LiLa$_{2}$AuO$_{2}$Te$_{2}$ [P$\bar{4}$m2]
functional: GGA-PBEsol
V/N: 20.9 Å³ per atom

Ga7PAs6 [R3m]
functional: r2SCAN+D4
V/N: 22.1 Å³ per atom

La2PtAl3 [R-3m]
functional: r²SCAN
V/N: 21.2 Å³ per atom

Hg5S4Se [Imm2]
functional: PET-OMat-S (machine-learned potential)
V/N: 27.7 Å³ per atom

Cd3Zn2Se2Te3 [R3m], +1.5% biaxial strain in the (0001) plane
functional: Stillinger-Weber (force field)
V/N: 29.7 Å³ per atom

CoPt5Fe2 [I4/mmm]
functional: BEEF-vdW
V/N: 14.6 Å³ per atom

ScGe$_{2}$NbO$_{8}$ [I$\bar{4}$]
functional: PET-MAD-S 1.6+D3(BJ) (machine-learned potential)
V/N: 9.9 Å³ per atom

ordered MgSe$_{0.25}$Te$_{0.75}$ [I$\bar{4}$2m], -0.8% biaxial strain in the (001) plane
functional: LDA
V/N: 30.2 Å³ per atom